DFT results

With harmonic transition-state theory on rev-vdW-DF2, we obtain for the Al(dmap)I2* → AlI2* + dmap* step on the aluminum-terminated Ni2Al3(10-11) surface (dmap: 1-dimethylamino-2-propoxide) (remark: this method missed its lab check on barriers; the barrier may be far too high, as the path may not begin at the reactant's lowest pose; DFT didn't follow the whole path; further bonds break past the saddle) a log10 of the forward rate constant in s⁻¹ at 200 °C of 5.9, a log10 of the forward rate constant in s⁻¹ at 300 °C of 7.2, a log10 of the forward rate constant in s⁻¹ at 400 °C of 8.1, a log10(k_rev/s⁻¹) at 300 °C, per site at unit coverages of 4.2 and a log₁₀ of the surface reaction probability per collision from the gas phase at 300 °C of 0.0.

With harmonic transition-state theory on r2SCAN+rVV10//rev-vdW-DF2, we obtain for the reaction AlH3(N(CH3)3)* → AlH2(N(CH3)3)* + H* on Al/Ni-terminated NiAl(110) precovered with 1.2 iPr-amd per nm² (1.64 nm² cell, iPr-amd: N,N'-diisopropylacetamidinate) (remark: the same calculation in rev-vdW-DF2 missed its lab check on clean surfaces' barriers; may be too fast, as any rise to the separated fragments isn't counted) a log10 of the forward rate constant in s⁻¹ at 200 °C of 12.0, a log10 of the forward rate constant in s⁻¹ at 300 °C of 12.2, a log10 of the forward rate constant in s⁻¹ at 400 °C of 12.3 and a log₁₀ of the reaction probability per gas-surface collision at 300 °C, without blocking by the layer of 0.0.

With harmonic transition-state theory on r2SCAN+rVV10//rev-vdW-DF2, we obtain for dissociation of adsorbed Ni(CH2CHCH2)2 into adsorbed Ni(CH2CHCH2)(CH2CCH2) and adsorbed H on Ni-terminated δ-Ni2Si(100), axes ordered b < a < c, at a CH3 precoverage of 6.7 nm⁻² (simulation cell of 1.05 nm² in the surface plane) (remark: the same calculation in rev-vdW-DF2 missed its lab check on clean surfaces' barriers; the layer rearranges into a higher form than its reference, and a lower one may exist; may be too fast, as any rise to the separated fragments isn't counted) a log10 of the forward rate constant in s⁻¹ at 200 °C of 2.2, a log10 of the forward rate constant in s⁻¹ at 300 °C of 3.9, a log10 of the forward rate constant in s⁻¹ at 400 °C of 5.2 and a log₁₀ of the reaction probability per gas-surface collision at 300 °C, without blocking by the layer of -8.2.

With harmonic transition-state theory on r2SCAN+rVV10//rev-vdW-DF2, we obtain for the reaction Ru(cod)(CO)3* → Ru(cod)(CO)2* + CO* on Ru(0001) precovered with 1.3 cod per nm² (1.59 nm² cell, cod: 1,5-cyclooctadiene) (remark: the same calculation in rev-vdW-DF2 missed its lab check on clean surfaces' barriers; an adsorbed state may be short-lived; no saddle, as the path falls straight to the products; may be too fast, as any rise to the separated fragments isn't counted) a log10 of the forward rate constant in s⁻¹ at 200 °C of 12.7, a log10 of the forward rate constant in s⁻¹ at 300 °C of 12.7 and a log10 of the forward rate constant in s⁻¹ at 400 °C of 12.8.

Calculations on the CH3C(O)CHC(CH2)O* → CH3CCHC(CH2)O* + O* step on the (001) face of Al/Cu-terminated η2-CuAl, indexed with b < c < a with harmonic transition-state theory on r2SCAN+rVV10//rev-vdW-DF2 (remark: the same calculation in rev-vdW-DF2 missed its lab check on barriers) yield a log10 of the forward rate constant in s⁻¹ at 200 °C of -1.5, a log10 of the forward rate constant in s⁻¹ at 300 °C of 0.9, a log10 of the forward rate constant in s⁻¹ at 400 °C of 2.5 and a log10(k_rev/s⁻¹) at 300 °C, per site at unit coverages of 0.8.

With harmonic transition-state theory on r2SCAN+rVV10//rev-vdW-DF2, we obtain for the reaction Rh(CH2CHCHCH2)(Cp)* → Rh(CH2CHCCH2)(Cp)* + H* on Rh(111) precovered with 10.2 O per nm² (simulation cell of 1.57 nm² in the surface plane) (remark: the same calculation in rev-vdW-DF2 missed its lab check on clean surfaces' barriers; an adsorbate's ring lies on the surface, and has nearly left its metal; the slab's lower magnetic state isn't used; may be too fast, as any rise to the separated fragments isn't counted) a log10 of the forward rate constant in s⁻¹ at 200 °C of -2.0, a log10 of the forward rate constant in s⁻¹ at 300 °C of 1.0 and a log10 of the forward rate constant in s⁻¹ at 400 °C of 3.0.

With harmonic transition-state theory on RPBE//rev-vdW-DF2, we obtain for AlH2Br* dissociation to AlHBr* + H* on the (110) face of Al-terminated D0₂₃ (ZrAl3-type) ZrAl3 a log10 of the forward rate constant in s⁻¹ at 200 °C of 10.1, a log10 of the forward rate constant in s⁻¹ at 300 °C of 10.7, a log10 of the forward rate constant in s⁻¹ at 400 °C of 11.2, a log10(k_rev/s⁻¹) at 300 °C, per site at unit coverages of 11.6 and a log₁₀ of the surface reaction probability per collision from the gas phase at 300 °C of 0.0.

Calculations on the conversion of Ta(CH3O)4(NH2)* to Ta(CH3OH)(CH3O)3(NH)* on N-terminated ε-TaN(10-11) with harmonic transition-state theory on r2SCAN+rVV10//rev-vdW-DF2 (remark: the same calculation in rev-vdW-DF2 missed its lab check on barriers; a bond is so stretched that an adsorbate may be little more than its pieces) yield a log10 of the forward rate constant in s⁻¹ at 200 °C of -0.3, a log10 of the forward rate constant in s⁻¹ at 300 °C of 1.9 and a log10 of the forward rate constant in s⁻¹ at 400 °C of 3.5.

Calculations on the reaction Al(C2H5)2(dmap)* → Al(C2H5)2* + dmap* on Al/Cu-terminated θ-CuAl2(101) (dmap: 1-dimethylamino-2-propoxide) with harmonic transition-state theory on rev-vdW-DF2 (remark: this method missed its lab check on barriers) yield a log10 of the forward rate constant in s⁻¹ at 200 °C of 5.1, a log10 of the forward rate constant in s⁻¹ at 300 °C of 6.3, a log10 of the forward rate constant in s⁻¹ at 400 °C of 7.3, a log10(k_rev/s⁻¹) at 300 °C, per site at unit coverages of 6.7 and a log₁₀ of the surface reaction probability per collision from the gas phase at 300 °C of 0.0.

With harmonic transition-state theory on r2SCAN+rVV10//rev-vdW-DF2, we obtain for MoOCl3(a) → MoCl3(a) + O(a) on the Si-terminated (110) face of Mo5Si3 (remark: the same calculation in rev-vdW-DF2 missed its lab check on barriers; a bond is so stretched that an adsorbate may be little more than its pieces; the barrier may be far too high, as the path may not begin at the reactant's lowest pose) a log10 of the forward rate constant in s⁻¹ at 200 °C of 5.8, a log10 of the forward rate constant in s⁻¹ at 300 °C of 7.0 and a log10 of the forward rate constant in s⁻¹ at 400 °C of 7.9.

Calculations on the reaction CoCl2* + Si* → CoCl* + SiCl* on Co/Si-terminated CoSi2(110) with harmonic transition-state theory on rev-vdW-DF2 (remark: this method missed its lab check on barriers; the saddle is only one stage's, and another may be higher; DFT didn't follow the whole path) yield a log10 of the forward rate constant in s⁻¹ at 200 °C, per site at unit coverages of 8.3, a log10 of the forward rate constant in s⁻¹ at 300 °C, per site at unit coverages of 9.1, a log10 of the forward rate constant in s⁻¹ at 400 °C, per site at unit coverages of 9.6 and a log10(k_rev/s⁻¹) at 300 °C, per site at unit coverages of -3.1.

Calculations on the reaction SiICH3* → CH3* + SiI* on Si/Ti-terminated Ti5Si3(0001) with harmonic transition-state theory on rev-vdW-DF2 (remark: this method missed its lab check on barriers; the program warned about an electronic state; the saddle has no imaginary mode on a rigid slab) yield a log10 of the forward rate constant in s⁻¹ at 200 °C of 1.0, a log10 of the forward rate constant in s⁻¹ at 300 °C of 3.2, a log10 of the forward rate constant in s⁻¹ at 400 °C of 4.8 and a log10(k_rev/s⁻¹) at 300 °C, per site at unit coverages of 0.5.

Calculations on the reaction Ir(EtCp)(chd)* → Ir(cyclo[CH2CHCHCHCHCH])(EtCp)* + H* on Ir(111) precovered with 5.6 NH per nm² (1.61 nm² cell, chd: 1,3-cyclohexadiene) with harmonic transition-state theory on RPBE//rev-vdW-DF2 (remark: the layer rearranges into a lower form than its reference; counts from the reactant's rearranged layer; the search may have missed a lower arrangement of the layer; may be too fast, as any rise to the separated fragments isn't counted; the reactant is unbound in this method, so this means little) yield a log10 of the forward rate constant in s⁻¹ at 200 °C of -1.4, a log10 of the forward rate constant in s⁻¹ at 300 °C of 1.1 and a log10 of the forward rate constant in s⁻¹ at 400 °C of 2.9.

Calculations on the reaction CH3C(CH2)NCHCH* → CH2C(CH2)NCHCH* + H* on Ni/Si-terminated NiSi(010) (axes b < a < c) with harmonic transition-state theory on r2SCAN+rVV10//rev-vdW-DF2 (remark: the same calculation in rev-vdW-DF2 missed its lab check on barriers) yield a log10 of the forward rate constant in s⁻¹ at 200 °C of 5.7, a log10 of the forward rate constant in s⁻¹ at 300 °C of 6.9, a log10 of the forward rate constant in s⁻¹ at 400 °C of 7.7 and a log10(k_rev/s⁻¹) at 300 °C, per site at unit coverages of 4.0.

Calculations on the decomposition of surface-bound ZrF2 to surface-bound ZrF and F on Si-terminated ZrSi2(021) (c < a < b) with harmonic transition-state theory on rev-vdW-DF2 (remark: this method missed its lab check on barriers) yield a log10 of the forward rate constant in s⁻¹ at 200 °C of 4.0, a log10 of the forward rate constant in s⁻¹ at 300 °C of 5.5, a log10 of the forward rate constant in s⁻¹ at 400 °C of 6.6 and a log10(k_rev/s⁻¹) at 300 °C, per site at unit coverages of 7.8.

With harmonic transition-state theory on optB88-vdW//rev-vdW-DF2, we obtain for the reaction Mo(cyclo[CCHCHCHCHCH])* → Mo* + cyclo[CCHCHCHCHCH]* on Mo(321) (remark: the same calculation in rev-vdW-DF2 missed its lab check on barriers; an adsorbate's ring lies on the surface, and has nearly left its metal; the barrier may be far too high, as the path may not begin at the reactant's lowest pose) a log10 of the forward rate constant in s⁻¹ at 200 °C of -1.9, a log10 of the forward rate constant in s⁻¹ at 300 °C of 0.6 and a log10 of the forward rate constant in s⁻¹ at 400 °C of 2.4.

With harmonic transition-state theory on RPBE//rev-vdW-DF2, we obtain for MoOCl4* → MoCl4* + O* on the Si-terminated tetragonal MoSi2(112) surface with 3.2 N(CH3)2/nm² preadsorbed (simulation cell of 1.24 nm² in the surface plane) (remark: only an estimate, as no saddle converged; may be too fast, as any rise to the separated fragments isn't counted) a log10 of the forward rate constant in s⁻¹ at 200 °C of 7.2, a log10 of the forward rate constant in s⁻¹ at 300 °C of 8.1, a log10 of the forward rate constant in s⁻¹ at 400 °C of 8.7 and a log₁₀ of the reaction probability per gas-surface collision at 300 °C, without blocking by the layer of -7.4.

With harmonic transition-state theory on rev-vdW-DF2, we obtain for the splitting of surface-bound Al(CH3)2Cl into surface-bound Al(CH3)2 and Cl on the Al/Sc-terminated (111) face of Al3Sc already carrying 16.4 adsorbed aluminum atoms per square nanometer (simulation cell of 1.16 nm² in the surface plane) (remark: this method missed its lab check on clean surfaces' barriers; the surface itself rearranges; an adsorbed state may be short-lived; may be too fast, as any rise to the separated fragments isn't counted) a log10 of the forward rate constant in s⁻¹ at 200 °C of 9.4, a log10 of the forward rate constant in s⁻¹ at 300 °C of 10.0 and a log10 of the forward rate constant in s⁻¹ at 400 °C of 10.4.

Calculations on the reaction Ti(N(CH3)2)2Cl2* → Ti(N(CH3)2)2Cl* + Cl* on Al-terminated Al3Ti(110) precovered with 17.1 H per nm² (simulation cell of 1.4 nm² in the surface plane) with harmonic transition-state theory on r2SCAN+rVV10//rev-vdW-DF2 (remark: the same calculation in rev-vdW-DF2 missed its lab check on clean surfaces' barriers; the layer rearranges into a higher form than its reference, and a lower one may exist; the barrier may be far too high, as the path may not begin at the reactant's lowest pose; the search may have missed a lower arrangement of the layer; may be too fast, as any rise to the separated fragments isn't counted) yield a log10 of the forward rate constant in s⁻¹ at 200 °C of 6.3, a log10 of the forward rate constant in s⁻¹ at 300 °C of 7.6 and a log10 of the forward rate constant in s⁻¹ at 400 °C of 8.6.

Calculations on the reaction Al(CH3)2Cl* → Al(CH3)Cl* + CH3* on Al/Rh-terminated RhAl(110) precovered with 11.9 F per nm² (1.01 nm² cell) with harmonic transition-state theory on r2SCAN+rVV10//rev-vdW-DF2 (remark: the same calculation in rev-vdW-DF2 missed its lab check on clean surfaces' barriers; the surface itself rearranges; the layer rearranges into a higher form than its reference, and a lower one may exist; an adsorbed state may be short-lived; it may split as it lands; the layer has a lower arrangement that the search missed; the saddle has no imaginary mode on a rigid slab; may include a further rebuilding of the surface; may be too fast, as any rise to the separated fragments isn't counted) yield a log10 of the forward rate constant in s⁻¹ at 200 °C of 12.1, a log10 of the forward rate constant in s⁻¹ at 300 °C of 12.1 and a log10 of the forward rate constant in s⁻¹ at 400 °C of 12.2.

With harmonic transition-state theory on rev-vdW-DF2, we obtain for the reaction Co(tmeda)* → Co(CH3N(CH2)CH2CH2N(CH3)CH3)* + H* on Al/Co-terminated CoAl(110) precovered with 5.5 AlCl per nm² (0.91 nm² cell, tmeda: tetramethylethylenediamine) (remark: this method missed its lab check on clean surfaces' barriers; an adsorbed state may be short-lived) a log10 of the forward rate constant in s⁻¹ at 200 °C of 3.6, a log10 of the forward rate constant in s⁻¹ at 300 °C of 5.0, a log10 of the forward rate constant in s⁻¹ at 400 °C of 6.1 and a log10(k_rev/s⁻¹) at 300 °C, per site at unit coverages of 5.3.

With harmonic transition-state theory on optB88-vdW//rev-vdW-DF2, we obtain for TaF5* → TaF4* + F* on the Al-terminated Al3Ta(110) surface with 5.0 C2H5/nm² preadsorbed (simulation cell of 1.4 nm² in the surface plane) (remark: the same calculation in rev-vdW-DF2 missed its lab check on clean surfaces' barriers; the layer rearranges into a higher form than its reference, and a lower one may exist; may be too fast, as any rise to the separated fragments isn't counted) a log10 of the forward rate constant in s⁻¹ at 200 °C of 10.8, a log10 of the forward rate constant in s⁻¹ at 300 °C of 11.1, a log10 of the forward rate constant in s⁻¹ at 400 °C of 11.3 and a log₁₀ of the reaction probability per gas-surface collision at 300 °C, without blocking by the layer of -0.4.

With harmonic transition-state theory on RPBE//rev-vdW-DF2, we obtain for HCN* dissociation to CH* + N* over N-precovered (12.1 nm⁻²), Si-terminated tetragonal WSi2(112) (simulation cell of 1.24 nm² in the surface plane) (remark: the surface itself rearranges; the layer rearranges into a lower form than its reference; the layer has a lower arrangement that the search missed; the barrier may be too high, as the path starts above the reactants' lowest state; the saddle has no imaginary mode on a rigid slab; counts from the reactant's rearranged layer; the top may be too high, as its layer is in a higher form than the reactant's; may include a further rebuilding of the surface; a lower path, on which other bonds change too, may exist; the barrier may be too low, as DFT didn't follow the whole path) a log10 of the forward rate constant in s⁻¹ at 200 °C of -9.6, a log10 of the forward rate constant in s⁻¹ at 300 °C of -5.7 and a log10 of the forward rate constant in s⁻¹ at 400 °C of -2.9.

Calculations on Si3H8* dissociation to SiH3SiH2* and SiH3* on Si-precovered, Si-terminated TaSi2(10-12) (11.8 added atoms/nm²) (simulation cell of 1.53 nm² in the surface plane) with harmonic transition-state theory on rev-vdW-DF2 (remark: this method missed its lab check on clean surfaces' barriers) yield a log10 of the forward rate constant in s⁻¹ at 200 °C of 1.6, a log10 of the forward rate constant in s⁻¹ at 300 °C of 3.3, a log10 of the forward rate constant in s⁻¹ at 400 °C of 4.6, a log10(k_rev/s⁻¹) at 300 °C, per site at unit coverages of -8.0 and a log₁₀ of the surface reaction probability per collision from the gas phase at 300 °C of -7.9.

With harmonic transition-state theory on r2SCAN+rVV10//rev-vdW-DF2, we obtain for the elementary step *HfNI → *HfI + *N on the Hf/N-terminated (100) facet of HfN (remark: the same calculation in rev-vdW-DF2 missed its lab check on barriers) a log10 of the forward rate constant in s⁻¹ at 200 °C of -26.3, a log10 of the forward rate constant in s⁻¹ at 300 °C of -19.6, a log10 of the forward rate constant in s⁻¹ at 400 °C of -14.9 and a log10(k_rev/s⁻¹) at 300 °C, per site at unit coverages of 4.7.

With harmonic transition-state theory on r2SCAN+rVV10//rev-vdW-DF2, we obtain for the reaction N(CH3)3* → CH3N(CH2)CH3* + H* on Al/Ru-terminated RuAl(110) (remark: the same calculation in rev-vdW-DF2 missed its lab check on barriers; the slab's lower magnetic state isn't used) a log10 of the forward rate constant in s⁻¹ at 200 °C of 7.8, a log10 of the forward rate constant in s⁻¹ at 300 °C of 8.7, a log10 of the forward rate constant in s⁻¹ at 400 °C of 9.3, a log10(k_rev/s⁻¹) at 300 °C, per site at unit coverages of 4.0 and a log₁₀ of the surface reaction probability per collision from the gas phase at 300 °C of 0.0.

With harmonic transition-state theory on r2SCAN+rVV10//rev-vdW-DF2, we obtain for CH3CH2I(a) → CH3CHI(a) + H(a) on the W(110) facet (remark: the same calculation in rev-vdW-DF2 missed its lab check on barriers; the path may rise further; only an estimate, as no saddle converged; a reactant or product has no intact minimum; further bonds break past the saddle) a log10 of the forward rate constant in s⁻¹ at 200 °C of 10.9, a log10 of the forward rate constant in s⁻¹ at 300 °C of 11.0, a log10 of the forward rate constant in s⁻¹ at 400 °C of 11.2 and a log₁₀ of the surface reaction probability per collision from the gas phase at 300 °C of 0.0.

Calculations on the reaction Hf(N(CH3)2)(Cp)* → Hf(N(CH3)2)* + (Cp)* on Si-terminated HfSi(210) (axes b < c < a) with harmonic transition-state theory on optB88-vdW//rev-vdW-DF2 (remark: the same calculation in rev-vdW-DF2 missed its lab check on barriers; the saddle has no imaginary mode on a rigid slab; a much lower path may exist) yield a log10 of the forward rate constant in s⁻¹ at 200 °C of -8.9, a log10 of the forward rate constant in s⁻¹ at 300 °C of -5.1, a log10 of the forward rate constant in s⁻¹ at 400 °C of -2.5 and a log10(k_rev/s⁻¹) at 300 °C, per site at unit coverages of 7.6.

Calculations on SiCl3CH3(a) → SiCl2CH3(a) + Cl(a) on the Co(0001) facet with harmonic transition-state theory on optB88-vdW//rev-vdW-DF2 (remark: the same calculation in rev-vdW-DF2 missed its lab check on barriers; further bonds break past the saddle) yield a log10 of the forward rate constant in s⁻¹ at 200 °C of 6.0, a log10 of the forward rate constant in s⁻¹ at 300 °C of 7.1, a log10 of the forward rate constant in s⁻¹ at 400 °C of 7.9, a log10(k_rev/s⁻¹) at 300 °C, per site at unit coverages of -4.9 and a log₁₀ of the surface reaction probability per collision from the gas phase at 300 °C of -4.1.